The (100) surface plane of Al<sub>2</sub>BP<sub>3</sub> (Imm2, No. 44) (9.0 Å slab) was studied in hybrid DFT (HSE06), where its calculated band gap equals 1.54 eV.

Within HSEsol, CaMn4Ge6 (I-42m) is found to have a calculated band gap of 0.00 eV.

The (010) surface plane of Ta<sub>3</sub>Al (Cmcm, No. 63) (9.5 Å slab) was studied in HISS+SOC, where its calculated band gap equals 0.00 eV. In experiments on bulk Ta3Al (phase not stated), the band gap is 0 eV (metallic, no gap).

Within TASK, LaH2Cl (R-3m) is found to have a calculated band gap of 3.37 eV.

A sheet of TaW4S8Se2 (Cm) (1 layer) was studied in rVV10, where its calculated band gap equals 0.00 eV.

Within optPBE-vdW, Sc3CP (Cmcm) is found to have a calculated band gap of 0.00 eV.

Within hybrid DFT (HSE06), the (010) surface plane of Pt<sub>5</sub>NiGe<sub>3</sub> (Amm2, No. 38) (17.3 Å slab) is found to have a calculated band gap of 0.00 eV.

Within r2SCAN+D3(BJ)-ATM, the (11-20) surface plane of SrMgPd<sub>4</sub>Sn<sub>2</sub> (R-3m, No. 166) (11.3 Å slab) is found to have a calculated band gap of 0.00 eV.